Simulation summary

PBE predicts that YSc2In2N5 in I4mm has a me* of 0.19 m_0.